Calculated properties

Task: estimate the transition-state theory on RPBE-D3(0) on r2SCAN+rVV10 geometries result for one Cl atom on a suspended h-BN monolayer with a V_B whose 3 rim atoms are O-substituted (remark: not checked against measurements; bonds of the sheet break open; the atom probably desorbs more easily than it passes; rough, by a factor of ten or more; no tunnelling).
Answer: log10 k (k in s⁻¹) for crossing the sheet's penetration barrier at 25 °C, starting from the landing site -46.4 and log10 k (k in s⁻¹) for crossing the sheet's penetration barrier at 400 °C, starting from the landing site -14.5